Q: What does r2SCAN+rVV10 give for H2S on Si(110) whose top Si atoms each carry one H (adsorbed as the whole molecule, 0.80 per square nanometre)?
A: The closest-contact distance between adsorbate S and surface H atoms not bonded to each other is 2.99 angstrom and the largest S-H bond length change, adsorbed minus free molecule is 0.001 angstrom.